formula & symmetry & method & result \\
\hline
rhombohedral Sr$_{3}$(BO$_{3}$)$_{2}$ & R$\bar{3}$c, rhombohedral & DFT-r2SCAN & electron density-of-states effective mass 0.49 m_0; effective density of states at the conduction band edge at 300 K 8.5e+18 cm⁻³; energy difference between the first and second conduction bands 1.06 eV; hole effective mass 2.8 m_0; density of states effective mass of holes 5.7 m_0; effective density of states at the valence band edge at 300 K 3.4e+20 cm⁻³ \\
monoclinic NaLiTlF$_{5}$ & C2/c, monoclinic & DFT-r2SCAN & electron density-of-states effective mass 0.84 m_0; effective density of states at the conduction band edge at 300 K 1.9e+19 cm⁻³; energy difference between the first and second conduction bands 1.50 eV; hole effective mass 8.6 m_0; density of states effective mass of holes 16 m_0; effective density of states at the valence band edge at 300 K 1.6e+21 cm⁻³ \\
BaY2Se4 & Pnma & r2SCAN+rVV10 & electron density-of-states effective mass 0.58 m_0; effective density of states at the conduction band edge at 300 K 1.1e+19 cm⁻³; energy difference between the first and second conduction bands 0.23 eV; hole effective mass 0.75 m_0; density of states effective mass of holes 1.1 m_0; effective density of states at the valence band edge at 300 K 2.9e+19 cm⁻³ \\
cubic Rb$_{2}$AgInF$_{6}$ & Fm$\bar{3}$m, cubic & DFT-r2SCAN & electron density-of-states effective mass 0.47 m_0; effective density of states at the conduction band edge at 300 K 8.1e+18 cm⁻³; energy difference between the first and second conduction bands 4.17 eV; hole effective mass 2.6 m_0; density of states effective mass of holes 12 m_0; effective density of states at the valence band edge at 300 K 9.9e+20 cm⁻³ \\
KCrH4 & P-1 & DFT-r2SCAN & electron density-of-states effective mass 8.5 m_0; effective density of states at the conduction band edge at 300 K 6.3e+20 cm⁻³; energy separation to the next conduction band of the same spin 0.02 eV; hole effective mass 12 m_0; density of states effective mass of holes 16 m_0; effective density of states at the valence band edge at 300 K 1.6e+21 cm⁻³ \\
tetragonal KPdPS$_{4}$ & I4/mcm, tetragonal & r2SCAN+rVV10 & electron density-of-states effective mass 1.3 m_0; effective density of states at the conduction band edge at 300 K 3.9e+19 cm⁻³; energy difference between the first and second conduction bands 0.51 eV; hole effective mass 2.1 m_0; density of states effective mass of holes 2.1 m_0; effective density of states at the valence band edge at 300 K 7.9e+19 cm⁻³ \\
triclinic Sr$_{2}$LaWO$_{6}$ & P$\bar{1}$, triclinic & r2SCAN+U & electron density-of-states effective mass 2.2 m_0; effective density of states at the conduction band edge at 300 K 8.2e+19 cm⁻³; energy separation to the next conduction band of the same spin 0.31 eV; hole effective mass 10 m_0; density of states effective mass of holes 7.5 m_0; effective density of states at the valence band edge at 300 K 5.2e+20 cm⁻³ \\
monoclinic C$_{4}$H$_{18}$B$_{10}$N$_{2}$ & C2/c, monoclinic & r2SCAN+rVV10 & electron density-of-states effective mass 11 m_0; effective density of states at the conduction band edge at 300 K 9.3e+20 cm⁻³; energy difference between the first and second conduction bands 0.01 eV; hole effective mass 3.3 m_0; density of states effective mass of holes 5.1 m_0; effective density of states at the valence band edge at 300 K 2.9e+20 cm⁻³ \\
rhombohedral CsPuSe$_{2}$ & R$\bar{3}$m, rhombohedral & r2SCAN+rVV10 & electron density-of-states effective mass 13 m_0; effective density of states at the conduction band edge at 300 K 1.1e+21 cm⁻³; energy separation to the next conduction band of the same spin 0.03 eV; separation between E$_{c}$↑ and E$_{c}$↓ 0.83 eV; hole effective mass 0.54 m_0; density of states effective mass of holes 0.50 m_0 \\
orthorhombic Zr(O$_{2}$)(SO$_{4}$) & Pnma, orthorhombic & DFT-r2SCAN & electron density-of-states effective mass 5.1 m_0; effective density of states at the conduction band edge at 300 K 2.9e+20 cm⁻³; energy difference between the first and second conduction bands 0.00 eV; hole effective mass 3.1 m_0; density of states effective mass of holes 12 m_0; effective density of states at the valence band edge at 300 K 1e+21 cm⁻³ \\
wolframite InNbO$_{4}$ & - & DFT-r2SCAN & electron density-of-states effective mass 3.0 m_0; effective density of states at the conduction band edge at 300 K 1.3e+20 cm⁻³; energy difference between the first and second conduction bands 0.07 eV; hole effective mass 2.7 m_0; density of states effective mass of holes 4.2 m_0; effective density of states at the valence band edge at 300 K 2.2e+20 cm⁻³ \\
trigonal RaSr$_{2}$Bi$_{2}$ & P$\bar{3}$m1, trigonal & r2SCAN+rVV10 & electron density-of-states effective mass 0.14 m_0; effective density of states at the conduction band edge at 300 K 1.3e+18 cm⁻³; energy difference between the first and second conduction bands 1.01 eV; hole effective mass 1.1 m_0; density of states effective mass of holes 2.6 m_0; effective density of states at the valence band edge at 300 K 1.1e+20 cm⁻³ \\
orthorhombic Ba$_{5}$AlRh$_{2}$O$_{11}$ & Pnma, orthorhombic & DFT-r2SCAN & electron density-of-states effective mass 9.9 m_0; effective density of states at the conduction band edge at 300 K 7.8e+20 cm⁻³; energy separation to the next conduction band of the same spin 0.00 eV; separation between E$_{c}$↑ and E$_{c}$↓ 2.21 eV; hole effective mass 4.8 m_0; density of states effective mass of holes 3.5 m_0 \\
monoclinic K$_{2}$Ru(SO$_{4}$)$_{2}$·6H$_{2}$O & P2$_{1}$/c, monoclinic & DFT-r2SCAN & electron density-of-states effective mass 1.1 m_0; effective density of states at the conduction band edge at 300 K 2.7e+19 cm⁻³; energy difference between the first and second conduction bands 0.01 eV; density of states effective mass of holes 30 m_0; effective density of states at the valence band edge at 300 K 4.1e+21 cm⁻³; energy separation between the two highest valence bands 0.00 eV \\
rhombohedral Rb$_{2}$Pt(OH)$_{6}$ & R$\bar{3}$, rhombohedral & DFT-r2SCAN & electron density-of-states effective mass 2.3 m_0; effective density of states at the conduction band edge at 300 K 9e+19 cm⁻³; energy difference between the first and second conduction bands 0.72 eV; hole effective mass 9.7 m_0; density of states effective mass of holes 20 m_0; effective density of states at the valence band edge at 300 K 2.3e+21 cm⁻³ \\
A-site-ordered perovskite Cu3Fe4O12Sm & - & r2SCAN+U & electron density-of-states effective mass 28 m_0; effective density of states at the conduction band edge at 300 K 3.6e+21 cm⁻³; energy separation to the next conduction band of the same spin 0.00 eV; hole effective mass 2.3 m_0; density of states effective mass of holes 5.5 m_0; effective density of states at the valence band edge at 300 K 3.2e+20 cm⁻³ \\